Computed values

crystal & functional & remark & log10 of an upper bound on the fraction of collisions that lead to reaction at 100 °C in the high-pressure limit & log10 of an upper bound on the fraction of collisions that lead to reaction at 200 °C in the high-pressure limit & log10 of an upper bound on the fraction of collisions that lead to reaction at 300 °C in the high-pressure limit & log10 of an upper bound on the fraction of collisions that lead to reaction at 400 °C in the high-pressure limit \\
\hline
gas-phase reaction SnCl₂ + HN(CH₃)₂ → Sn(N(CH₃)₂)Cl + HCl & collision-limit rate theory on ωB97M-V//ωB97X-D3(BJ) & this method missed its lab check on rates; no saddle was found, and the real rate may be far lower & -11.4 & -9.3 & -7.9 & -6.9 \\